Calculated properties

With HSE06@PBE, we obtain for a (11-20)-oriented surface of hexagonal La₂O₂S (6.0-Å-thick slab) a conduction band minimum below the vacuum level of 1.33 eV.

With vdW-DF-C09, we obtain for a two-dimensional structure of InAuTe₂ a conduction band minimum below the vacuum level of 3.86 eV.

Calculations on a (101)-oriented surface of tetragonal TlKCl₄ (space group #88) (12.6-Å-thick slab) with HLE17 yield a conduction band minimum below the vacuum level of 5.82 eV.

Calculations on a (010)-oriented surface of orthorhombic HgCd₂SeTe₂ (space group #36) (11.7-Å-thick slab) with GGA-PBEsol yield a conduction band minimum below the vacuum level of 4.36 eV.

With r²SCAN, we obtain for a (110)-oriented surface of tetragonal HfTe₄ (space group #124) (9.2-Å-thick slab) a conduction band minimum below the vacuum level of 4.59 eV.

With PBEsol+D3(BJ), we obtain for a (11-20)-oriented surface of hexagonal BaLiP (space group #194) (11.2-Å-thick slab) a conduction band minimum below the vacuum level of 2.38 eV.

With MVS, we obtain for the (100) surface of Y2S2Se (space group Immm) (12.0 Å film) a conduction band minimum below the vacuum level of 3.05 eV.

With WC, we obtain for neutral sulfur on the titanium site in a sheet of TiS₃ (32-atom simulation cell) (remark: doubtful) a conduction band minimum below the vacuum level of 4.94 eV.